Simulation summary

## gas-phase reaction WOCl3 → WOCl2 + Cl
PBE0-D3(BJ) results
remark: a ground state's spin is unsure
molar enthalpy of reaction at 298 K: 363.1 kJ/mol
Δ_rS(298 K, 1 bar): 128 J/(mol K)

## Si(100)(2×1) with 0.5 ML OH and 0.5 ML H paired on each dimer, with OH confined to one side of the row, Si atom (in a molecule with no bond to the surface; bonded to N and 3 C) of intact adsorbed SiMe3(NMe2), coverage 0.85 per nm²
r²SCAN+rVV10 results
bond length d(Si-N): 1.77 Å
shortest Si–C bond length: 1.86 Å
distance from Si to its farthest bonded C neighbor: 1.87 Å
z coordinate relative to the highest non-hydrogen atom of the slab without adsorbate: 2.7 Å

## zincblende Si0.5Ge0.5, V_Ge–F_i complex, an ordered alloy, net spin 0 μB at charge +1 and 1 μB at charge 0
HISS results
remark: the same atoms are lower as another defect; one charge is never the lowest (negative U); such values missed their lab check
emission linewidth at 0 K for electron capture by the +1 charge state: 0.11 eV

## gas-phase dissociative ionization e⁻ + AlH2Me → AlH2⁺ + CH3 + 2 e⁻
ωB97M-V//ωB97X-D3(BJ) results
remark: not checked against measurements
thermochemical threshold at 0 K: 10.56 eV

## amorphous In-Ga-Zn oxide (In:Ga:Zn = 1:3:2), Ga atom (neighbours O at 1.80, 1.81 and 1.81 Å; H at 1.72 Å; nearest metal Zn at 2.97 Å; 1.72 Å from the defect) at an O vacancy holding one H (charge -1; as H on metal; the missing O was bonded to 2 In, 1 Ga and 1 Zn; nearest metals Ga at 1.8 Å, In at 1.9 Å, Zn at 2.6 Å, In at 3.0 Å and Ga at 3.6 Å)
r2SCAN meta-GGA results
remark: not checked against measurements; a learned potential made the glass; it may ionize in a larger cell; metals trap two of the electrons, and in HSE06 such forms are almost never as stable as charge +1; without the cell's charged background, about 0.2 eV higher per unit of positive charge; with the core hole its sign may differ
initial-state Ga 1s core-level binding energy shift relative to the Ga average in the defect-free film: 0.32 eV
ΔE_B(Ga 1s, initial state) with respect to the same site in the defect-free cell: 0.72 eV

## MoSi2 [I4/mmm], free-standing 0.45 nm thick (110) film, 2 atomic layers, 300 K, current along [1-1-1]
PBEsol + non-self-consistent spin-orbit coupling on rescaled r²SCAN geometries results
remark: not checked against measurements
ballistic conductance per unit width: 4.36 G₀/nm
conductance per unit cross-section in the ballistic limit: 0.748 ×10¹⁵ S/m²
Sharvin conductance per unit area relative to the bulk value: 4.82
CRTA conductivity divided by the bulk value at identical τ: 2.87

## cubic AsB, P_B center, charge +1, 1 unpaired electron, no free-carrier scattering, 1e20 defects/cm³
PBEsol (partly with r²SCAN force constants) + T-matrix and Boltzmann transport results
remark: the same calculation in r2SCAN missed its lab check on dopants that give free carriers; leaves out scattering by the defect's spin or reorientation; rough, as its electronic state depends on the k-points
κ_L reduction at 300 K: 89 %
increase in thermal resistivity at 300 K: 6.5 m K/kW

## gas-phase ion-pair formation e⁻ + EtSH → CH3CH2S⁺ (rearranged) + H⁻ + e⁻, parent molecule: ethanethiol
B2GP-PLYP-D3(BJ)//ωB97X-D3(BJ) results
remark: not checked against measurements
thermochemical threshold at 0 K: 10.24 eV

## gas-phase dissociative electron attachment e⁻ + SiMe3(NHtBu) → SiMe3 + NHtBu⁻
r²SCAN-D4//ωB97X-D3(BJ) results
remark: not checked against measurements
thermochemical threshold at 0 K: 3.39 eV

## the aqueous conversion of [WO2(C6H5O7)(OH)]²⁻ (distorted octahedral, singlet, ligand bound by 1 alcohol O and 2 carboxyl O, protonated at carboxyl O) to [WO2(C6H5O7)(OH)(H2O)]²⁻ (octahedral, singlet, ligand bound by 1 alcohol O and 1 carboxyl O, protonated at carboxyl O), balanced by liquid water; ligand, in any protonation state: citrate
ωB97M-V/SMD//B3LYP-D4 with no outer waters results
remark: not checked against measurements
standard Gibbs free energy change at 25 °C: 28.9 kJ/mol

## the reaction CCC* → C2* + C* on Si-terminated C54-TiSi2(111)
rev-vdW-DF2 results
remark: this method missed its lab check; the surface itself rearranges
activation energy from the adsorbed reactant: 1.24 eV

## hydroxylated (010) surface of β-Ga2O3 with OH densities of 5.8 nm⁻² (terminal) and 5.8 nm⁻² (bridging), O atom (in ClMoO2; bonded to Mo, and to Ga of the surface; accepting an H bond from O) of the adsorbed product of the step O-H* + MoO2Cl2 → O-MoO2Cl* + HCl, coverage 0.73 per nm²
r²SCAN ΔSCF on r²SCAN+rVV10 geometries results
remark: not checked against measurements; the product may have lower forms
O 1s core-electron binding energy shift (ΔCEBE) relative to O bound to Mo in an isolated MoO2Cl2 molecule: -2.18 eV
ΔBE_initial(O 1s) vs. O bonded to Mo in MoO2Cl2(g): -0.76 eV
final-state relaxation contribution to the O 1s chemical shift from oxygen bonded to molybdenum in the free MoO2Cl2 molecule: -1.42 eV